r2SCAN predicts that intermetallic VRh2Ga (100) [I4/mmm] (5.9 Å film) has a surface energy per unit area of 2.23 J/m^2.
HISS gives intermetallic Pd3In (311) [Pm-3m] (7.2 Å film) (remark: doubtful: it includes the strain energy of another functional's geometry) a surface energy per unit area of 1.37 J/m^2.
r2SCAN predicts that intermetallic Sr5Ca2 (001) [C2/c] (10.6 Å film) has a surface energy per unit area of 0.49 J/m^2.
HSEsol gives the (010) surface plane of tungsten titanium vanadium carbide (WTi2VC4) [C2/m] (6.0 Å film) (remark: doubtful: it includes the strain energy of another functional's geometry) a surface energy per unit area of 3.67 J/m^2.
PET-OMAD-S+D3(BJ) (machine-learned potential) predicts that the (100) surface plane of yttrium silver sulfide (YAgS2) [C2/m] (13.0 Å film) has a surface energy per unit area of 0.69 J/m^2.
PET-OMAD-S (machine-learned potential) predicts that Ca2GaGeAs (010) [P21/m] (4.1 Å film) has a surface energy per unit area of 0.60 J/m^2.
HSE06 gives the (11-20) surface of In3GaTe4 [R-3m] (4.3 Å film) (remark: doubtful: it includes the strain energy of another functional's geometry) a surface energy per unit area of 0.08 J/m^2.
vdW-DF3-opt2 predicts that the (110) surface of SrCu3Ge2 [C2/m] (11.6 Å film) (remark: doubtful: it includes the strain energy of another functional's geometry) has a surface energy per unit area of 1.18 J/m^2.
LDA predicts that the (010) surface of Au3Ge2 [P-1] (5.3 Å film) (remark: doubtful: it includes the strain energy of another functional's geometry) has a surface energy per unit area of 0.98 J/m^2.
r2SCAN predicts that intermetallic Ti3In (100) [I4/mmm] (6.0 Å film) has a surface energy per unit area of 1.85 J/m^2.
PET-OMat-S (machine-learned potential) predicts that intermetallic Y3NiIn5 (10-10) [P-62m] (12.8 Å film) has a surface energy per unit area of 0.85 J/m^2.
r2SCAN predicts that intermetallic BaSr3Pd (100) [I4mm] (12.1 Å film) has a surface energy per unit area of 0.39 J/m^2.
LDA gives the (001) surface plane of scandium germanide (Sc2Ge) [P4/nmm] (7.4 Å film) (remark: doubtful: it includes the strain energy of another functional's geometry) a surface energy per unit area of 1.08 J/m^2.
vdW-DF-cx gives Hf3NbCN2 (010) [Imm2] (9.0 Å film) (remark: doubtful: it includes the strain energy of another functional's geometry) a surface energy per unit area of 1.94 J/m^2.
HISS+SOC predicts that intermetallic NbNi (110) [P4/mmm] (3.8 Å film) (remark: doubtful: it includes the strain energy of another functional's geometry) has a surface energy per unit area of 2.26 J/m^2.
HSE06 predicts that the (100) surface of NiSn4 [P4/nbm] (12.5 Å film) (remark: doubtful: it includes the strain energy of another functional's geometry) has a surface energy per unit area of 0.66 J/m^2.
SCAN+rVV10 gives the (001) surface of Ta3WMo8 [Immm] (14.3 Å film) (remark: doubtful: it includes the strain energy of another functional's geometry) a surface energy per unit area of 3.92 J/m^2.
LDA predicts that intermetallic MnNiSn (10-10) [P63/mmc] (11.2 Å film) (remark: doubtful: it includes the strain energy of another functional's geometry) has a surface energy per unit area of 1.87 J/m^2.
r²SCAN+SOC predicts that ordered W0.625Mo0.375 (110) [P4/mmm] (11.1 Å film) (remark: doubtful: it includes the strain energy of another functional's geometry) has a surface energy per unit area of 3.37 J/m^2.
r2SCAN predicts that ordered Hf0.5Ti0.5N (11-20) [P63/mmc] (4.6 Å film) has a surface energy per unit area of 2.76 J/m^2.
r2SCAN predicts that the (10-10) surface of Ra2SrPo3 [P-3m1] (17.4 Å film) has a surface energy per unit area of 0.62 J/m^2.
PBEsol gives monoclinic tungsten diphosphide (010) (6.3 Å film) a surface energy per unit area of 2.08 J/m^2.
MACE-MPA-0 (machine-learned potential) predicts that Cd2OSe (100) [Cmc21] (9.3 Å film) has a surface energy per unit area of 0.44 J/m^2.
PBEsol gives the (010) surface plane of titanium cobalt silicide (TiCoSi) [P21/m] (7.3 Å film) a surface energy per unit area of 2.85 J/m^2.
MACE-MPA-0 (machine-learned potential) predicts that the (11-20) surface of LaAuCu2 [R3m] (4.3 Å film) has a surface energy per unit area of 0.92 J/m^2.
PBEsol gives the (010) surface plane of sodium copper fluoride (Na2CuF4) [P21/c] (9.2 Å film) a surface energy per unit area of 0.46 J/m^2.
r2SCAN predicts that the (11-20) surface plane of hafnium gold gallium nitride (Hf4AuGaN2) [P-6m2] (4.8 Å film) has a surface energy per unit area of 1.95 J/m^2.
HSE12+SOC predicts that the (110) surface plane of gold copper germanide (Au3Cu2Ge) [P4/mmm] (8.8 Å film) (remark: doubtful: it includes the strain energy of another functional's geometry) has a surface energy per unit area of 0.85 J/m^2.
MACE-MPA-0 (machine-learned potential) gives ordered In0.8Al0.2P0.8Sb0.2 (11-20) [Cm] (6.3 Å film) a surface energy per unit area of 0.48 J/m^2.
PBEsol gives the (0001) surface of Bi2S3 [R-3c] (6.2 Å film) a surface energy per unit area of 0.38 J/m^2.
PBEsol predicts that the (010) surface plane of potassium gold cadmium sulfide (KAuCdS2) [P2/c] (5.3 Å film) has a surface energy per unit area of 0.52 J/m^2.
r2SCAN gives intermetallic YPtAg2 (100) [I4/mmm] (8.0 Å film) a surface energy per unit area of 1.46 J/m^2.